First-principles data

When Nb3SiC (No. 63) is calculated with DFT (r2SCAN), the interband ε2 (0.5 eV) is 59, the interband ε2 (0.75 eV) is 48, the interband ε2 (1 eV) is 44, the interband ε2 (1.25 eV) is 35, the interband ε2 (1.5 eV) is 29 and the interband ε2 (2 eV) is 23. When CeDyS3 (No. 62) is calculated with DFT (r2SCAN), the nearest neighbours (Dy–S) is 2.74 Å and the nearest neighbours (Ce–S) is 2.83 Å. When HoYGeI2 (No. 156) is calculated with hybrid DFT (HSE06) (remark: 4f levels left out), the calculated band gap is 0.5 eV. When Y3CoIn3Sn2 (No. 189) is calculated with DFT (r2SCAN), the volume is 24 Å³/atom. When YZrAu4 (No. 123) is calculated with DFT (r2SCAN), the interband ε2 (0.5 eV) is 21, the interband ε2 (0.75 eV) is 14, the interband ε2 (1 eV) is 20, the interband ε2 (1.25 eV) is 25, the interband ε2 (1.5 eV) is 20 and the interband ε2 (2 eV) is 22. When C16H21ClNRu (No. 2) is calculated with hybrid DFT (HSE06), the calculated least direct gap is 2.09 eV and the calculated band gap with spin-orbit coupling is 2.07 eV. We ran hybrid DFT (HSE06) on Rh3Sb (No. 194) and found that its calculated band gap is 0.0 eV. We ran DFT (r2SCAN) on Zr6PdAu5 (C2/m) and found that its nearest neighbours (Zr–Au) is 2.90 Å and its nearest neighbours (Zr–Pd) is 2.94 Å.